Simulation summary

At the RPBE//rev-vdW-DF2 level, Si(CH3)2(N(C(CH3)(NCH3))(CH3)) adsorbed on Co(0001) (remark: the same calculation in rev-vdW-DF2 missed its lab check) shows a formation energy relative to CH4(g), NH3(g), SiH4(g) and H2(g) of 6.01 eV.